Calculated properties

- CdHOBr in P63mc, biaxially strained by +3% in the (0001) plane: HISS theoretical lowest direct band-gap energy E_dir 3.539 eV
- Cd2Zn4S3Se3 in P3m1, biaxially strained by +1% in the (10-10) plane: hybrid DFT (HSE06) theoretical lowest direct band-gap energy E_dir 1.617 eV, energy relative to the unstrained structure 1.558 meV atom⁻¹, mean in-plane stress σ∥ (positive = tensile) 1.064 GPa
- In2Ga2AlP5 in I-4m2: HISS theoretical lowest direct band-gap energy E_dir 2.581 eV, hole conductivity effective mass (directional harmonic mean) 0.262 m_0
- NaRa2O6Br in Fm-3m: optB88-vdW theoretical lowest direct band-gap energy E_dir 0.428 eV
- CdCN2 (cadmium cyanamide) in I-4m2: HISS theoretical lowest direct band-gap energy E_dir 4.981 eV
- MgAu2SnTe4 in I-4: hybrid DFT (HSE06) theoretical lowest direct band-gap energy E_dir 0.340 eV, hole conductivity effective mass (directional harmonic mean) 0.110 m_0
- Mg2CdO3 in P-3m1, biaxially strained by +1.6% in the (10-10) plane: revM11 theoretical lowest direct band-gap energy E_dir 9.431 eV
- Fr5CuO2Po in P4/mmm, +1.5% uniaxial strain along [110], other dimensions held: LC-ωPBE theoretical lowest direct band-gap energy E_dir 6.027 eV
- zinc-blende CdSe in F-43m, +2% biaxial strain in the (110) plane: EV93 theoretical lowest direct band-gap energy E_dir 1.070 eV [measured: unstrained CdSe (zincblende, F-43m): band gap 1.7 eV (300 K)]
- chalcopyrite magnesium germanium phosphide: DFT (r2SCAN) theoretical lowest direct band-gap energy E_dir 1.735 eV [measured: MgGeP2 (sphalerite, F-43m): band gap 2.0 eV]
- ScAuO2 in P63/mmc, biaxially strained by -1% in the (0001) plane: LAK theoretical lowest direct band-gap energy E_dir 2.470 eV
- Zn3Se2Te in Imm2, +3% biaxial strain in the (001) plane: MN15-L theoretical lowest direct band-gap energy E_dir 1.771 eV